First-principles data

Q: What does PBEsol on HSE06 geometries give for La on Hf's site next to Si on Hf's site in HfO2 (Pca21) (charge 0, spin 1/2, about C1 symmetry, nucleus: Si with 4 O at 1.66 to 1.70 Å, part of the defect, 3.01 Å from the atom with the most spin) (remark: a lower, rearranged state exists; the electron may be partly the host's own)?
A: The net spin on the atom (in its Voronoi cell) is -0.001 electrons.

Q: What does PBEsol on HSE06 geometries give for a Re-for-Si substitution (Re_Si) in 4H-SiC (4H polytype, charge +2, spin 1/2, on the quasi-cubic site of Si, about C1 symmetry, nucleus: Si with 4 C at 1.87 to 1.94 Å, 3.18 Å from the atom with the most spin)?
A: The net spin on the atom (in its Voronoi cell) is 0.015 electrons.